{"formula": "CdMnZnTe3", "sg": "Imm2", "case": "(010) facet, thickness t = 6.6 Å", "xc": "DFT (PBEsol)", "calculated band gap [eV]": 0.15}
{"formula": "chalcopyrite CuAlSe2", "sg": "I-42d", "case": "(110) surface, 7.9 Å film", "xc": "HSE03", "calculated band gap [eV]": 2.13, "measured": "bulk CuAlSe2 (I-42d): band gap = 2.7 eV"}